First-principles data

Task: estimate the MACE-MPA-0 (machine-learned potential) result for GaB2N2P [P3m1].
Answer: ΔE_f -0.29 eV per atom

Q: What does PBE+D3(BJ) give for hexagonal BiTaSe4 [P-6m2] ((0001) in-plane biaxial strain of -1.5%)?
A: The cell length a is 3.503 angstrom, the length of lattice vector c is 13.32 angstrom, the density is 8.282 g cm⁻³, the average nearest-neighbor distance is 2.745 angstrom, the min. Bi–1NN distance is 2.876 angstrom and the maximum first-shell bond length around bismuth is 2.876 angstrom.